DFT results

At the PBE level, Ag4BrCl3 [Pm-3m] shows a Hill shear modulus of 7.36 GPa, an E$_{VRH}$ of 20.84 GPa, an enthalpy of mixing ΔH$_{mix}$ from the Fm$\bar{3}$m end members AgBr and AgCl of 3.434 meV per atom, a Poisson's ratio (Voigt–Reuss–Hill average) of 0.416, a longitudinal sound velocity v$_{l}$ (polycrystalline) of 3.010 km s⁻¹ and a transverse sound velocity v$_{t}$ of the polycrystalline aggregate of 1.143 km s⁻¹. At the PET-OMAD-S (machine-learned potential) level, tetragonal Ti$_{2}$HfCN$_{2}$ [I4/mmm, #139] shows a Hill shear modulus of 167.3 GPa, an E$_{VRH}$ of 412.2 GPa, an elastic modulus C$_{11}$ of 463.3 GPa, an elastic modulus C$_{12}$ of 182.3 GPa, an elastic modulus C$_{13}$ of 103.4 GPa and an elastic modulus C$_{33}$ of 604.6 GPa. According to GFN1-xTB (tight binding), tetragonal ordered PbTe$_{0.5}$Se$_{0.5}$ [P4/mmm, #123] has a Hill shear modulus of 47.65 GPa, an E$_{VRH}$ of 122.8 GPa, an enthalpy of mixing ΔH$_{mix}$ from the Fm$\bar{3}$m end members PbSe and PbTe of 39.53 meV per atom and a Poisson's ratio (Voigt–Reuss–Hill average) of 0.288. According to MACE-MPA-0 (machine-learned potential), monoclinic InGa$_{4}$PAs$_{4}$ [Cm, #8] has a Hill shear modulus of 31.66 GPa and an E$_{VRH}$ of 81.39 GPa.